First-principles data

According to r2SCAN+rVV10, a surface W atom (bonded to 2 O and 10 W, and to N of the adsorbate; 1.1 Å below the adsorbate-free surface's top heavy atom) beside the adsorbed product of the step N2H4 → NHNH2* + H* (N2H4 dissociates at a bond to H) on W(110)-(2×1) with 0.5 ML of O in threefold hollow sites (coverage 0.88 per nm²) (remark: the product may have lower forms) has a shortest W–O bond length of 2.05 angstrom, a maximum W–O bond length of 2.12 angstrom, a d_min(W–W) of 2.66 angstrom, a length of the longest tungsten–tungsten bond of 3.19 angstrom and a bond length between surface W and adsorbate N of 2.17 angstrom.